Simulation summary

Compound	Symmetry	System	Method	Remark	Result	measured
cadmium monosulfide	No. 119	on the lattice of MnS	HSE06	-	hole mass (harmonic mean over directions) 0.418 m_e	unstrained CdS (wurtzite, zincblende): hole mass = 0.8 m_e (300 K)
C24H16	No. 4	at 4 GPa	TASK	-	hole mass (harmonic mean over directions) 1.657 m_e	-
Ni2VTaO6	R3	-	r²SCAN+rVV10	-	hole mass (harmonic mean over directions) 2.890 m_e; largest spin moment on one atom 1.636 μB	-
H14O5Si6	No. 5	at 3 GPa	HSE06+D3	doubtful	hole mass (harmonic mean over directions) 1.912 m_e	-
Al4AsIn3P6	No. 160	-	GAM	-	hole mass (harmonic mean over directions) 0.284 m_e	-
cadmium silicon diphosphide	No. 122	+1.5% biaxial strain in the (001) plane	OFR2	-	hole mass (harmonic mean over directions) 0.278 m_e; energy relative to the unstrained cell 2.719 meV/atom; mean in-plane stress, positive in tension 1.420 GPa	unstrained CdSiP2 (chalcopyrite, I-42d): hole mass = 0.7 m_e
tin(II) oxide	No. 29	+3% uniaxial strain along [100], other dimensions held	SCAN+rVV10	-	hole mass (harmonic mean over directions) 0.852 m_e; median energy of the optical transitions 4.526 eV; energy relative to the unstrained cell 1.778 meV/atom; uniaxial stress, positive in tension 1.454 GPa	-
2H-stannic sulfide	-	+1.2% shear strain between [1-100] and [11-20]	r²SCAN+D3(BJ)	doubtful	hole mass (harmonic mean over directions) 1.155 m_e	-
F5KZn2	No. 71	-	r²SCAN	doubtful	hole mass (harmonic mean over directions) 8.803 m_e	-
O5Sr4Zn	No. 87	-	MVS	doubtful	hole mass (harmonic mean over directions) 1.493 m_e	-
GeKP	No. 186	-	PBEsol	-	hole mass (harmonic mean over directions) 0.322 m_e	-
lead(II) zirconate	No. 99	-	r²SCAN	doubtful	hole mass (harmonic mean over directions) 0.606 m_e	-